Task: estimate the DD-PBE0 on HSE06 geometries result for an osmium dopant on an aluminum site in AlN (charge -1, spin 1, about C3v symmetry, nucleus: N with 4 Al at 1.86 to 1.90 Å, 4.79 Å from the atom with the most spin, mean of 6 alike).
Answer: ¹⁴N Fermi contact hyperfine constant 1.39 MHz, ¹⁴N dipolar HFCC A_dip (A∥ = A_iso + 2A_dip) 0.20 MHz, ¹⁴N nuclear quadrupole coupling constant -0.42 MHz and atomic spin population (Voronoi partitioning) 0.006 electrons

Task: estimate the PBEsol on HSE06 geometries result for the indium-cadmium pair (In_Ga–Cd_Ga) in GaN (charge 0, spin 1/2, about Cs symmetry, nucleus: N with 2 Ga at 1.89 Å, 1 In at 2.11 Å and 1 Cd at 2.14 Å, 3.39 Å from the atom with the most spin).
Answer: ¹⁴N Fermi contact hyperfine constant 4.51 MHz, ¹⁴N dipolar HFCC A_dip (A∥ = A_iso + 2A_dip) 6.36 MHz, ¹⁴N nuclear quadrupole coupling constant 0.64 MHz and atomic spin population (Voronoi partitioning) 0.131 electrons